Simulation summary

According to r2SCAN meta-GGA, a neutral vacant Sc site (VSc) in C2 Ni1 Sc1 in P4/nmm (Sc-rich) has a defect formation energy without geometry optimisation of 5.48 eV.
At the r2SCAN+rVV10 level, a-Sb28Se72 shows a mean coordination number (MCN) of 2.330 and a per-atom formation energy of -0.102 eV/atom.
According to r2SCAN+rVV10 with HSE06 band edges, PbTe (100) [Fm-3m] grown on CdCl2 (0001) [R-3m] (remark: this method missed its lab check) has a band offset CBM(PbTe) − CBM(CdCl2) of -0.47 eV.
According to r2SCAN meta-GGA, Al4 Ir1 La2 Pt3 in P-4m2 has an Ir NQCC (absolute value) of 156 MHz and a highest Ir NQR frequency of 78.1 MHz.
At the r2SCAN meta-GGA level, C15 Laves phase GdRu2 in Fd-3m shows a B/G of 9.23, a shear wave velocity of 1.24 km s⁻¹, a mean sound velocity v_m of 1.41 km s⁻¹ and a θ_Debye of 160 K.
At the r2SCAN meta-GGA level, Hf2Ni2Ir4B in I4/mmm shows a principal EFG component V_zz at the Ir site of 14.3 ×10²¹ V/m², an EFG asymmetry (Ir) of 0.58, an Ir NQCC (absolute value) of 282 MHz and a highest Ir NQR frequency of 149 MHz.
At the r2SCAN+rVV10 level, Pu1 Rb2 S3 in C2/m shows a computed band-gap energy (incl. SOC) of 0.54 eV.
According to r2SCAN with spin–orbit coupling, Ni5 Pt6 Sb1 in Immm has an orbital moment μ_L of Sb for spins parallel to the a axis of -0.005 μB and an orbital magnetic moment of antimony with spins along c of -0.007 μB.
At the r2SCAN+rVV10 level, Ca4PS2 in Cmcm shows a centre of gravity of the occupied P 3p states with respect to the top of the valence band of -2.23 eV and a centre of gravity of the occupied S 3p states with respect to the top of the valence band of -4.19 eV.
At the r2SCAN meta-GGA level, 197Au Mössbauer spectroscopy of Au1 La2 Sn1 in P2_1/m shows a gold quadrupole splitting Δ of 3.10 mm/s, a principal EFG component V_zz at the Au site of 28.1 ×10²¹ V/m² and an EFG asymmetry (Au) of 0.50.
According to r2SCAN meta-GGA, the interface between Pd2Si and ZnO (000-1) has an interfacial energy per unit area (γ_int) of 0.81 J/m².
According to HSE06 with spin–orbit coupling, Ag2 Ge1 Hg1 O4 in Fmm2 has a σ_aa/τ at zero doping and T = 600 K of 0.0033 ×10¹⁸ per Ω m s, a σ_aa/τ at zero doping and T = 900 K of 0.084 ×10¹⁸ per Ω m s, an intrinsic electrical conductivity in the b direction divided by the relaxation time at 600 K of 0.0060 ×10¹⁸ per Ω m s, an intrinsic electrical conductivity in the b direction divided by the relaxation time at 900 K of 0.15 ×10¹⁸ per Ω m s, a σ_c/τ (undoped, 600 K) of 0.0032 ×10¹⁸ per Ω m s and a σ_c/τ (undoped, 900 K) of 0.083 ×10¹⁸ per Ω m s.
According to r2SCAN+rVV10, Ag2 Cl8 Os1 Pb1 in P2/m has an Os NQCC (absolute value) of 332 MHz and a highest Os NQR frequency of 183 MHz.
According to r2SCAN meta-GGA, Cr4 K1 O8 in I4/m has a spin wave stiffness parameter D_sw of 187 meV Å² and an exchange constant A of 4.8 pJ/m.
At the r2SCAN meta-GGA level, CuGeO3 in R-3 shows a Néel transition temperature of 99 K, a mean-field critical temperature of 172 K, a paramagnetic Curie temperature θ_p of -145 K, a magnon band width of 103 meV, a maximum magnon velocity v_max of 35 km s⁻¹ and a smallest spin wave velocity of 26 km s⁻¹.
At the DD-RSH-CAM level, a vacant O site (VO) in Mo2 O11 P2 in Pnma (site 4c at 0.05 0.25 0.08) (remark: further charges may be stable) shows a charge-state transition level (0/+1) referenced to the VBM of 3.75 eV and a charge-state transition level (0/+1) under the CBM of 2.48 eV.